Q: What does rev-vdW-DF2 give for In₂HfSe₃ (P2₁/m)?
A: The theoretical gap between the highest occupied and lowest unoccupied levels is 0.133 eV.